DFT results

Calculations on CaPtSe3 (space group P63/mmc, hexagonal) with vdW-DF-C09 (remark: doubtful: it includes the strain energy of another functional's geometry) yield a ΔE_f of -0.69 eV atom⁻¹.
With WC, we obtain for Ag3Cu3Ga2 (space group Pmmm, orthorhombic) (remark: doubtful: it includes the strain energy of another functional's geometry) a ΔE_f of -0.01 eV atom⁻¹.
With r²SCAN, we obtain for Zr4Rh4Sb3As (space group P-43m, cubic) a ΔE_f of -1.13 eV atom⁻¹.
In experiments on Li2O2 (hexagonal, P63/mmc), the formation enthalpy is -636 kJ/mol, or -1.65 eV/atom. Calculations on LiO (space group P63/mmc, hexagonal) (wurtzite input cell) with PBEsol+D3(BJ) (remark: doubtful: it includes the strain energy of another functional's geometry) yield a ΔE_f of -0.91 eV atom⁻¹.
With GGA-PBEsol, we obtain for Sb2GaP3 (space group Immm, orthorhombic) a ΔE_f of 0.04 eV atom⁻¹.
Calculations on Hg2Ge2As3P (space group C2, monoclinic) with r²SCAN yield a ΔE_f of 0.00 eV atom⁻¹.
Calculations on TaRu (space group Imma, orthorhombic) with r²SCAN yield a ΔE_f of -0.28 eV atom⁻¹.
With GGA-PBEsol, we obtain for AlInGa2PSb3 (space group P1) (P1 order with 83% unlike pairs) a ΔE_f of -0.11 eV atom⁻¹.